Calculated properties

Zn₄CuO₅ in I-4 was studied in r2SCAN+U, where its heat of formation equals -1.46 eV atom⁻¹. Within HSE06, AgInGaAsS2 in Imm2 is found to have a heat of formation of -0.48 eV atom⁻¹. VZnCuO₄ in Imma was studied in r2SCAN+U (remark: without scattering by spins), where its κL along a at 300 K (BTE, r2SCAN+U) equals 10.01 W/m-K, its lattice thermal conductivity along the b axis at 300 K (BTE, r2SCAN+U) equals 7.13 W/m-K, its κL along c at 300 K (r2SCAN+U, phonon BTE) equals 8.18 W/m-K, its maximum directional κL at 300 K from the r2SCAN+U phonon Boltzmann transport equation equals 10.93 W/m-K and its r2SCAN+U BTE mean phonon thermal conductivity at 300 K neglecting phonon-isotope scattering equals 8.78 W/m-K. SnZrO₄ in P2/c was studied in HSE06, where its computed bandgap equals 4.12 eV.